DFT results

compound; theory; energy relative to the initial configuration [eV]
GaN: GaN with 1 C and 3 F added, in charge state −1, structure d5d169; DFT-r2SCAN; -2.04
Si: silicon with 1 B and 1 F added, and 3 Si removed, in charge state −1, structure cf848e; PBEsol; -0.56